Calculated properties

Crystal & Space group & System & Functional & Result \\
\hline
rock-salt CHf & - & under uniaxial strain of +1.5% in the [001] direction, other dimensions fixed & SevenNet-l3i5 (machine-learned potential) & lowest optical phonon at the zone centre (negative if imaginary) 265.0 cm⁻¹ \\
ordered Sn$_{0.5}$Ge$_{0.5}$S & R$\bar{3}$m, no. 166 & - & DFT-PBEsol & lowest optical phonon at the zone centre (negative if imaginary) -57.85 cm⁻¹ \\
AlB$_2$N$_2$P & P3m1, no. 156 & - & DFT (r2SCAN) & lowest optical phonon at the zone centre (negative if imaginary) 209.6 cm⁻¹ \\
GeN$_2$Zn & R3m, no. 160 & +1.6% (0001) biaxial strain, out-of-plane dimension fixed & PET-MAD-S 1.6 (machine-learned potential) & lowest optical phonon at the zone centre (negative if imaginary) 133.5 cm⁻¹ \\
ordered AlP$_{0.6}$As$_{0.4}$ & I$\bar{4}$m2, no. 119 & -1.5% biaxial strain parallel to (110) & DFT (r2SCAN) & lowest optical phonon at the zone centre (negative if imaginary) 88.20 cm⁻¹; mean electronic relative permittivity 7.645; long-wavelength refractive index (mean over directions) 2.765 \\
AgBeP & P4/nmm, no. 129 & - & PET-OMat-S (machine-learned potential) & lowest optical phonon at the zone centre (negative if imaginary) -39.80 cm⁻¹ \\
ordered Sn$_{0.625}$Ge$_{0.125}$Si$_{0.25}$ & Cm, no. 8 & - & PET-OMat-S (machine-learned potential) & lowest optical phonon at the zone centre (negative if imaginary) 36.80 cm⁻¹ \\
O$_2$Ti & P3$_2$21, no. 154 & +1.6% (0001) biaxial strain, out-of-plane dimension fixed & rev-vdW-DF2 & lowest optical phonon at the zone centre (negative if imaginary) 43.13 cm⁻¹ \\